Computed values

Task: estimate the r²SCAN+U result for Cu3BeO4 (P42/mmc).
Answer: volume 9.7 Å³/atom

Task: estimate the DFT (PBEsol) result for Mg13Rh(CN2)14 (P-3m1).
Answer: formation energy -0.57 eV/atom

Task: estimate the r2SCAN meta-GGA result for BeGa2GeN4 (C2221).
Answer: magnetic moment 0.00 μB/atom

Task: estimate the r²SCAN+U+rVV10 result for LiV3OF11 (P21) (remark: the magnetic order is undecided).
Answer: largest atomic moment 0.78 μB, magnetisation 0.00 T and lead of parallel spins over the best other order -2 meV per magnetic atom

Q: What does r²SCAN+rVV10 give for B2 MnRh (remark: the magnetic order is undecided)?
A: The magnetic moment is 2.08 μB/atom.

Task: estimate the r²SCAN+rVV10 result for BiGa3O6 (P63/mmc).
Answer: density 8.24 g/cm³, energy above competing phases 305 meV/atom and cohesive energy 4.53 eV/atom

Q: What does r²SCAN+U give for SrNiHf2O6 (Pmma)?
A: The volume is 12.9 Å³/atom.

Task: estimate the r2SCAN meta-GGA result for RbNdTa2O6 (P1).
Answer: volume 15.6 Å³/atom

Task: estimate the r²SCAN+rVV10 result for MgMn2Te3 (P4/nmm).
Answer: formation energy -0.69 eV/atom

Q: What does r2SCAN meta-GGA give for Cu4Ti3O8 (R-3m)?
A: The bulk modulus is 145 GPa.

Task: estimate the r²SCAN+rVV10 result for VCu2Bi (I4/mmm).
Answer: calculated band gap 0.00 eV

Task: estimate the r²SCAN+rVV10 result for C4Sb (C2/m).
Answer: volume 15.4 Å³/atom

Task: estimate the r²SCAN+rVV10 result for V2MoO8 (P21/m).
Answer: formation energy -2.32 eV/atom

Task: estimate the r2SCAN meta-GGA result for ZrTi3CrMn3Fe4 (Pm).
Answer: volume 14.1 Å³/atom

Q: What does r2SCAN meta-GGA give for Li2Ca9Ni2Pd5N4 (Pmm2)?
A: The volume is 18.2 Å³/atom.

Q: What does r2SCAN meta-GGA give for ScNi5 (P6/mmm)?
A: The density is 7.50 g/cm³, the energy above competing phases is 14 meV/atom, the cohesive energy is 4.81 eV/atom and the states at Fermi level is 0.71 per eV per atom.